First-principles data

post-reactive complex for InCl3 + BH3 → InHCl2 + BH2Cl (ligand exchange, gas phase), total electron spin 0 by ωB97X-D3(BJ) -> entropy change from the isolated reactants at 298 K and 1 bar -138.9 J/(mol K), r(Cl–B) for the extra bond linking the two reactants 1.96 angstrom, MBO of the extra Cl–B bond between the two reactants 0.79, total Hirshfeld charge of the reactant 1 fragment 0.20 e